DFT results

## RuCu5 [C2/m]
PBEsol results
bulk modulus: 192 GPa

## CuRuBr6 [C2/m], sheet, 2 layers
rVV10 results
density of states within about 0.2 eV of the Fermi level: 0.422 states/eV per atom
spin polarisation near the Fermi level: -30.59 %
largest spin moment on one atom: 1.228 μB

## PtPdCu6 [P4/mmm], Mn substituting for Pd, 1 in 4
r2SCAN results
density of states within about 0.4 eV of the Fermi level: 0.339 states/eV per atom
spin polarisation near the Fermi level: -7.58 %
net spin moment of the cell: 4.723 μB
largest spin moment on one atom: 4.123 μB

## Ge7C [P-43m, cubic], neutral vacancy on the Ge sublattice (V(Ge)) (next to 1 C), 32-atom cell, C-rich
optB88-vdW results
remark: doubtful: it includes the strain energy of another functional's geometry
formation energy: 1.45 eV

## intermetallic RuPtZnAl [F-43m, cubic], (110) surface plane, 8.5 Å film
r2SCAN+SOC results
remark: doubtful
density of states within about 0.2 eV of the Fermi level: 0.586 states/eV per atom

## intermetallic TaNi2Al, (110) slab, about 13 Å thick
r2SCAN results
work function: 4.48 eV

## CoNi3Cu2 [P-3m1]
HSE06 results
remark: doubtful: it includes the strain energy of another functional's geometry
formation energy: 0.01 eV per atom

## zirconium rhodium arsenide ZrRhAs [F-43m, cubic]
r2SCAN results
lattice constant a: 6.075 Å

## intermetallic Sc3Ru2Ir [P4/mmm, tetragonal]
PET-OMAD-S (machine-learned potential) results
volume: 15.9 Å³ per atom

## Cs2OsO4 [I-42m]
LDA results
remark: doubtful
hole mass (harmonic mean over directions): 6.957 m_e

## IrRhAl2 [Fm-3m], (110) surface, 8.4 Å film
r2SCAN results
density of states within about 0.2 eV of the Fermi level: 0.457 states/eV per atom

## intermetallic TiRhCoZn [F-43m, cubic], (110) surface plane, 10.4 Å film
LDA results
remark: doubtful: it includes the strain energy of another functional's geometry
surface energy: 2.51 J/m²

## intermetallic FeIr4Al3 [P4/mmm, tetragonal]
r2SCAN results
density of states within about 0.4 eV of the Fermi level: 0.476 states/eV per atom
spin polarisation near the Fermi level: -42.05 %
largest spin moment on one atom: 3.446 μB

## lithium niobium selenide LiNbSe3 [R-3, rhombohedral]
MACE-MPA-0 (machine-learned potential) results
formation energy: -0.81 eV per atom

## Ta4TiC5 [R-3m]
HSE12s results
density of states within about 0.4 eV of the Fermi level: 0.257 states/eV per atom

## scandium tungsten silicide Sc6WSi7 [C2/c, monoclinic], far pair
r2SCAN+SOC results
remark: doubtful: the average over energy may be far from the value at the Fermi level itself, and can even change the other way
density of states within about 0.4 eV of the Fermi level: 0.463 states/eV per atom

## NbIr2Cu, (100) film, about 8 Å thick ({110} on the underlying tetragonal axes), with Pd for the outermost Cu
r2SCAN results
remark: doubtful
density of states within about 0.2 eV of the Fermi level: 0.639 states/eV per atom

## manganese germanide MnGe2 [Fmmm, orthorhombic]
PBEsol results
magnetic moment: 0.33 μB per atom

## intermetallic BaCa3Al8 [R3m, rhombohedral], neutral Ba antisite on the Ca site (Ba(Ca)) (next to 12 Al, 3 Ba and 1 Ca), 48-atom cell
optB88-vdW results
density of states within about 0.4 eV of the Fermi level: 0.520 states/eV per atom

## Sr2Ca2SbBiO [I4mm, tetragonal], (100) surface plane, 11.9 Å film
r2SCAN+rVV10 results
work function: 3.21 eV

## strontium gold zinc germanide SrAuZn2Ge [Fmm2, orthorhombic]
r2SCAN results
density of states within about 0.4 eV of the Fermi level: 0.300 states/eV per atom

## La6PSb5 [C2/m, monoclinic], (010) surface plane, 13.5 Å film
HSEsol results
work function: 3.81 eV

## HfSeTe [Pm, monoclinic], free-standing 2D crystal, 1 layer
rVV10 results
work function: 4.98 eV

## strontium calcium chromium oxide SrCaCr2O8 [I-4m2, tetragonal], (100) surface plane, 11.1 Å film
HSEsol results
remark: doubtful: it includes the strain energy of another functional's geometry
surface energy: 0.30 J/m²

## manganese gallium aluminum oxide MnGaAlO4 [Cmcm, orthorhombic], neutral vacancy on the Al sublattice (V(Al)), 28-atom cell
TM results
remark: not the ground state
net spin moment of the cell: 17 μB
largest spin moment on one atom: 3.991 μB

## magnesium vanadium oxide MgV2O4 [I41/amd, tetragonal], Zn-for-vanadium substitution (Zn(V)), 1 in 8
HSE06 results
net spin moment of the cell: 1 μB
largest spin moment on one atom: 1.836 μB

## lanthanum copper aluminum silicide LaCuAlSi2 [I-4m2, tetragonal], (100) surface plane, 6.1 Å film
WC results
calculated band gap: 0.00 eV

## CoLi2GeS4 [Pc, monoclinic]
r2SCAN50 results
calculated widest gap near the Fermi level: 6.083 eV
calculated gap between filled and empty levels: 6.083 eV
largest spin moment on one atom: 2.747 μB

## intermetallic CaYPt2 [P4/mmm, tetragonal], neutral vacancy on the Pt sublattice (V(Pt)), 32-atom cell, from the pure elements
PBEsol results
remark: doubtful
formation energy: 1.72 eV

## B11 AgTi, (101) surface plane, 10.8 Å film
LDA results
work function: 4.11 eV

## Ba3ScTa2O9 [P-3m1], F substituting for O (next to 2 Ta), 1 in 18
PBEsol results
density of states within about 0.4 eV of the Fermi level: 0.236 states/eV per atom

## RhPt2Bi4 [C2/m], (001) surface, 6.1 Å film
PBEsol results
remark: doubtful
density of states within about 0.2 eV of the Fermi level: 0.684 states/eV per atom